HSE gives TaHfMoZrC2N2 [C2/m] (remark: doubtful: it includes the strain energy of another functional's geometry) a ΔE_mix vs. C2/m Zr2HfTaC2N2 and C2/m Mo2HfTaC2N2 of -53.77 meV atom⁻¹.